DFT results

According to GGA-PBEsol, a (001) slab of CoNi2Sn4 intermetallic (C2/m) (10.0-Å-thick slab) has an E_surf of 1.0 J/m2.
According to GGA-PBEsol, a (101) slab of vanadium molybdenum germanide (VMo4Ge3) (I4/mcm) (6.5-Å-thick slab) has an E_surf of 2.1 J/m2.
At the WC level, a (11-20) slab of TaW4Mo intermetallic (P-3m1) (11.2-Å-thick slab) (remark: doubtful: it includes the strain energy of another functional's geometry) shows an E_surf of 3.4 J/m2.
At the GGA-PBEsol level, a (11-20) slab of Au6CuSn12 intermetallic (R-3) (12.1-Å-thick slab) shows an E_surf of 0.7 J/m2.
According to PET-OMat-S (machine-learned potential), a (010) slab of TiNbAl6 intermetallic (C2/m) (3.8-Å-thick slab) has an E_surf of 1.7 J/m2.
At the GGA-PBEsol level, a (101) slab of strontium zinc arsenide (SrZn2As2) (I4/mmm) (11.5-Å-thick slab) shows an E_surf of 0.6 J/m2.
According to HSE06 hybrid DFT, a (100) slab of ordered Ga0.8Al0.2Sb (I-4) (4.8-Å-thick slab) (remark: doubtful: it includes the strain energy of another functional's geometry) has an E_surf of 0.8 J/m2.
At the HSEsol level, a (001) slab of Rh5In6 intermetallic (Immm) (20.3-Å-thick slab) (remark: doubtful: it includes the strain energy of another functional's geometry) shows an E_surf of 1.4 J/m2.
According to GGA-PBEsol, a (110) slab of Y3Cu2 intermetallic (Cmmm) (8.5-Å-thick slab) has an E_surf of 1.3 J/m2.
According to HSE06 hybrid DFT, a (001) slab of Zr4Al intermetallic (I4/m) (4.2-Å-thick slab) (remark: doubtful: it includes the strain energy of another functional's geometry) has an E_surf of 1.4 J/m2.
At the r2SCAN+SOC level, a (10-10) slab of strontium silver copper antimonide (SrAgCu2Sb2) (P-3m1) (15.2-Å-thick slab) (remark: doubtful: it includes the strain energy of another functional's geometry) shows an E_surf of 0.7 J/m2.
According to GGA-PBEsol, a (010) slab of barium lanthanum silver sulfide (BaLaAgS3) (P21/m) (6.4-Å-thick slab) has an E_surf of 0.8 J/m2.
At the WC level, a (010) slab of VAu intermetallic (P21/m) (5.5-Å-thick slab) shows an E_surf of 1.8 J/m2.
At the HISS level, a (001) slab of ScTi3 intermetallic (Pmmn) (15.7-Å-thick slab) (remark: doubtful: it includes the strain energy of another functional's geometry) shows an E_surf of 1.8 J/m2.
At the HSE06 hybrid DFT level, a (001) slab of NiAu intermetallic (P4/nmm) (13.9-Å-thick slab) (remark: doubtful: it includes the strain energy of another functional's geometry) shows an E_surf of 0.9 J/m2.
At the HSE06 hybrid DFT level, a (100) slab of CaMg2Cu4 intermetallic (I4/mcm) (7.7-Å-thick slab) (remark: doubtful: it includes the strain energy of another functional's geometry) shows an E_surf of 0.9 J/m2.
According to GGA-PBEsol, a (010) slab of Pd4Cu3In2 intermetallic (C2/m) (4.0-Å-thick slab) has an E_surf of 1.5 J/m2.
At the optPBE-vdW level, the (001) surface of PrNiGe2 (Cmcm) (4.2 Å film) (remark: doubtful: it includes the strain energy of another functional's geometry) shows an E_surf of 1.1 J/m2.
At the HISS level, a (110) slab of Hf5MoRu4 intermetallic (P4/mmm) (9.1-Å-thick slab) (remark: doubtful: it includes the strain energy of another functional's geometry) shows an E_surf of 2.8 J/m2.
According to DFT-LDA, a (001) slab of aluminum selenide (Al5Se8) (F-43m) (15.6-Å-thick slab) (remark: doubtful: it includes the strain energy of another functional's geometry) has an E_surf of 0.3 J/m2.
According to SevenNet-l3i5 (machine-learned potential), the (100) surface of In3AsSSe2 (Pmn21) (6.2 Å film) has an E_surf of 0.4 J/m2.
According to r2SCAN meta-GGA, a (010) slab of Bi2S2Se (Immm) (11.1-Å-thick slab) has an E_surf of 0.2 J/m2.
According to HISS, a (101) slab of HfTa4Nb5 intermetallic (P4/mmm) (12.9-Å-thick slab) (remark: doubtful: it includes the strain energy of another functional's geometry) has an E_surf of 2.4 J/m2.
According to r2SCAN+rVV10, a (11-20) slab of CrRu3 intermetallic (P-6m2) (5.3-Å-thick slab) has an E_surf of 3.5 J/m2.